Calculated properties

DFT (r2SCAN) run on tetragonal RbNaS (space group P42/mmc, #131) finished: formation energy per atom = -1.11 eV atom⁻¹
r²SCAN+rVV10 run on tetragonal In4NiRh2 (space group I4/mmm, #139) finished: formation energy per atom = -0.35 eV atom⁻¹
DFT (r2SCAN) run on tetragonal Ga3CuAs2Te2 (space group P-4m2, #115) finished: formation energy per atom = -0.38 eV atom⁻¹
AM05 run on rhombohedral NiCoYLaSe6 (space group R3, #146) finished: formation energy per atom = -0.99 eV atom⁻¹